Calculated properties

PBE+D3(BJ) predicts that a two-dimensional crystal of AlCl₃ [C2/m, #12] (4 layers) has an E_vac − E_VBM of 7.77 eV.